[r²SCAN+rVV10] Y2AgTe (Cmcm): formation energy of the most stable exchange antisite pair = 0.98 eV
[r²SCAN] BaCuScS3 (Cmcm): formation energy of the most stable exchange antisite pair = 2.34 eV
[r²SCAN] Ti2TcCo (Fm-3m): formation energy of the most stable exchange antisite pair = 0.22 eV
[r²SCAN] Mn12Ge5 (R32): formation energy of the most stable exchange antisite pair = 1.09 eV
[r²SCAN] Mn3CoB4 (Pm): formation energy of the most stable exchange antisite pair = -0.15 eV
[r²SCAN] Dy2TlN (P63/mmc): formation energy of the most stable exchange antisite pair = 3.44 eV
[r²SCAN] CdAlBiTe (Pmn21), elements: metals: formation energy of the most stable exchange antisite pair = 0.52 eV
[r²SCAN] lithium orthoniobate (Li3NbO4) (I-43m): formation energy of the most stable exchange antisite pair = 2.24 eV
[r²SCAN+rVV10] LaTl2Bi2 (Cmcm): formation energy of the most stable exchange antisite pair = 0.85 eV
[r²SCAN] BaCaSn (Pnma), elements: metals: formation energy of the most stable exchange antisite pair = 0.69 eV
[r²SCAN] FeSn2 (I4/mcm): formation energy of the most stable exchange antisite pair = 2.95 eV
[r²SCAN] Y3NiAl3Ge2 (P-62m): formation energy of the most stable exchange antisite pair = 1.21 eV
[r²SCAN] Ir7Ga (Fm-3m): formation energy of the most stable exchange antisite pair = 0.30 eV
[PBEsol] YGe3 (Cmcm), elements: metals: formation energy of the most stable exchange antisite pair = 2.66 eV
[r²SCAN] Cu2TiSe3 (C2/m): formation energy of the most stable exchange antisite pair = 1.29 eV
[r²SCAN] Hg2CdTe2Se (Cmc21): formation energy of the most stable exchange antisite pair = 0.06 eV